First-principles data

1. gas-phase reaction HfI4 + Si(NH2)(OSiH3)3 → Hf(NHSi(OSiH3)3)I3 + HI, second reactant: a molecular model of an amino group on oxide; surface modeled: silicon oxynitride: ωB97M-V//ωB97X-D3(BJ) (remark: not checked against measurements; another of the model's groups binds in the highest saddle, which may lie too low) 298 K activation enthalpy for the singlet channel measured from the separated-reactant asymptote 8.7 kJ mol⁻¹
2. the gas-phase reaction RhCp(C2H4)2 + H2 → RhH(C2H4)2 + CpH: ωB97M-V//PBE0-D3(BJ) (remark: not checked against measurements; oxidative addition wasn't searched) apparent enthalpy barrier of the single step at 298 K, relative to infinitely separated reactants 170.6 kJ mol⁻¹, Gibbs free energy of activation at 298 K and 1 bar (one step, relative to separated reactants) 206 kJ mol⁻¹, Gibbs free energy of activation at 500 K and 1 bar (one step, relative to separated reactants) 232 kJ mol⁻¹, Gibbs free energy of activation at 700 K and 1 bar (one step, relative to separated reactants) 258 kJ mol⁻¹
3. gas-phase reaction Sn(NMe2)4 + NH3 → Sn(NH2)(NMe2)3 + HNMe2: ωB97M-V//PBE0-D3(BJ) (remark: not checked against measurements; the barrier from the reactants' complex may be much higher) apparent enthalpy barrier of the single step at 298 K, relative to infinitely separated reactants 36.4 kJ mol⁻¹, Gibbs free energy of activation at 298 K and 1 bar (one step, relative to separated reactants) 81 kJ mol⁻¹, Gibbs free energy of activation at 500 K and 1 bar (one step, relative to separated reactants) 111 kJ mol⁻¹, Gibbs free energy of activation at 700 K and 1 bar (one step, relative to separated reactants) 139 kJ mol⁻¹
4. gas-phase reaction tmeda → CH3N(CH3)CHCH2 + HN(CH3)2, tmeda: tetramethylethylenediamine: CCSD(T)//PBE0-D3(BJ) (remark: the same calculation in ωB97M-V missed its lab check on main-group barriers) enthalpy barrier at 298 K for one step 258.2 kJ mol⁻¹
5. gas-phase reaction Si(nPr)F3 → SiHF3 + propene: ωB97M-V//PBE0-D3(BJ) (remark: not checked against measurements) one-step enthalpic barrier at 298 K 325.9 kJ mol⁻¹, Gibbs free energy of activation at 298 K and 1 bar (one step) 327 kJ mol⁻¹, Gibbs free energy of activation at 500 K and 1 bar (one step) 328 kJ mol⁻¹, Gibbs free energy of activation at 700 K and 1 bar (one step) 328 kJ mol⁻¹
6. gas-phase reaction Si(nPr)Cl3 + NH3 → SiCl3(NH2) + C3H8: PBE0-D3(BJ) (remark: not checked against measurements; the barrier from the reactants' complex may be much higher) apparent enthalpy barrier of the single step at 298 K, relative to infinitely separated reactants 192.8 kJ mol⁻¹, activation entropy at 298 K and 1 bar for a single step, relative to separated reactants -153 J/(mol K)
7. the gas-phase reaction Bi(NEt2)3 + NH3 → Bi(NH2)(NEt2)2 + HNEt2: r²SCAN-D4//PBE0-D3(BJ) (remark: not checked against measurements; the barrier from the reactants' complex may be much higher) apparent enthalpy barrier of the single step at 298 K, relative to infinitely separated reactants 39.5 kJ mol⁻¹
8. gas-phase reaction GeH3(NEtMe) → GeH2 + HNEtMe: PBE0-D3(BJ) (remark: not checked against measurements) one-step enthalpic barrier at 298 K 202.5 kJ mol⁻¹, entropy of activation at 298 K and 1 bar (one step) -1 J/(mol K)
9. gas-phase reaction SbH2(iBu) → SbH3 + Me2C=CH2: r²SCAN-D4//PBE0-D3(BJ) (remark: not checked against measurements) one-step enthalpic barrier at 298 K 212.2 kJ mol⁻¹
10. gas-phase reaction Zn(N(CH3)2)(C2H5) → ZnH(C2H5) + CH3NCH2: rev-vdW-DF2//PBE0-D3(BJ) (remark: the same calculation in ωB97M-V missed its lab check on main-group barriers) enthalpy barrier at 298 K for one step 157.9 kJ mol⁻¹
11. the gas-phase reaction MoH6 + NH3 → MoH5(NH2) + H2: r²SCAN-D4//PBE0-D3(BJ) (remark: not checked against measurements; the reactants first form a complex; the barrier from the reactants' complex may be much higher) apparent enthalpy barrier of the single step at 298 K, relative to infinitely separated reactants -29.8 kJ mol⁻¹
12. gas-phase reaction Si(NEtMe)(OMe)3 → SiH(OMe)3 + MeN=CHMe: ωB97M(2)//PBE0-D3(BJ) (remark: not checked against measurements) one-step enthalpic barrier at 298 K 306.0 kJ mol⁻¹
13. gas-phase reaction AlH2(Me-amd) → AlH(CH3NC(CH2)NCH3) + H2, Me-amd: N,N'-dimethylacetamidinate: r²SCAN-D4//PBE0-D3(BJ) (remark: the same calculation in ωB97M-V missed its lab check on main-group barriers) enthalpy barrier at 298 K for one step 193.9 kJ mol⁻¹
14. the gas-phase reaction SiH3CH3 → CH4 + SiH2: optB88-vdW//PBE0-D3(BJ) (remark: the same calculation in ωB97M-V missed its lab check on main-group barriers) enthalpy barrier at 298 K for one step 271.4 kJ mol⁻¹
15. gas-phase reaction Ru(C2H5)Cp(CO)2 + Si(NH2)4 → Ru(NHSi(NH2)3)Cp(CO)2 + C2H6, second reactant: a molecular model of an amino group; surface modeled: silicon nitride: ωB97M-V//ωB97X-D3(BJ) (remark: not checked against measurements; another of the model's groups binds in the highest saddle, which may lie too low) 298 K activation enthalpy for the singlet channel measured from the separated-reactant asymptote 166.5 kJ mol⁻¹
16. gas-phase abstraction from NbF₅ by SiH₃ to form NbF₄ and SiH₃F: CCSD(T)//ωB97X-D3(BJ) (remark: the same calculation in ωB97M-V missed its lab check on activation energies; its basis overbinds saddles with such heavy atoms, so the barrier is probably too low) activation enthalpy ΔH‡ at 298 K for the doublet pathway from isolated reactants 4.6 kJ mol⁻¹
17. gas-phase reaction HfEt4 + NH3 → HfEt3(NH2) + C2H6: ωB97M-V//PBE0-D3(BJ) (remark: not checked against measurements; the barrier from the reactants' complex may be much higher) apparent enthalpy barrier of the single step at 298 K, relative to infinitely separated reactants 23.2 kJ mol⁻¹, Gibbs free energy of activation at 298 K and 1 bar (one step, relative to separated reactants) 74 kJ mol⁻¹, Gibbs free energy of activation at 500 K and 1 bar (one step, relative to separated reactants) 108 kJ mol⁻¹, Gibbs free energy of activation at 700 K and 1 bar (one step, relative to separated reactants) 140 kJ mol⁻¹
18. the gas-phase reaction Bi(OiPr)3 → BiH(OiPr)2 + Me2CO: CCSD(T)//PBE0-D3(BJ) (remark: not checked against measurements) one-step enthalpic barrier at 298 K 153.5 kJ mol⁻¹
19. protolytic cleavage of a ligand from WF₆ by CH₃CH(CH₃)OH yielding W(CH₃CH(CH₃)O)F₅ and HF in the gas phase: PW6B95-D3(BJ)//ωB97X-D3(BJ) (remark: the same calculation in ωB97M-V missed its lab check on activation energies) 298 K activation enthalpy for the singlet channel measured from the separated-reactant asymptote 45.8 kJ mol⁻¹
20. gas-phase reaction AlH2(dmap) → AlH(CH3N(CH3)CH2CH(CH2)O) + H2, dmap: 1-dimethylamino-2-propoxide: CCSD(T)//PBE0-D3(BJ) (remark: the same calculation in ωB97M-V missed its lab check on main-group barriers) enthalpy barrier at 298 K for one step 260.4 kJ mol⁻¹
21. gas-phase reaction SeH(iPr) → SeH2 + propene: PBE0-D3(BJ) (remark: not checked against measurements) one-step enthalpic barrier at 298 K 228.3 kJ mol⁻¹, entropy of activation at 298 K and 1 bar (one step) 8 J/(mol K)
22. gas-phase reaction Al(EtCp)Cl2 → Al(CH3)Cl2 + cyclo[C(CH2)CHCHCHCH]: ωB97M-V//PBE0-D3(BJ) (remark: this method missed its lab check on main-group barriers; a bond opens before this saddle, over an unknown barrier) enthalpy barrier at 298 K for one step 221.3 kJ mol⁻¹
23. gas-phase reaction ZrCl4 + NH3 → ZrCl3(NH2) + HCl: ωB97M(2)//PBE0-D3(BJ) (remark: not checked against measurements; the saddle lies below the separated products; the barrier from the reactants' complex may be much higher) apparent enthalpy barrier of the single step at 298 K, relative to infinitely separated reactants 74.3 kJ mol⁻¹
24. gas-phase reaction SiI3OC(CH3)(CHC(CH3)(O)) → CH3C(O)CHCCH2 + SiI3OH: optB88-vdW//PBE0-D3(BJ) (remark: the same calculation in ωB97M-V missed its lab check on main-group barriers) enthalpy barrier at 298 K for one step 271.3 kJ mol⁻¹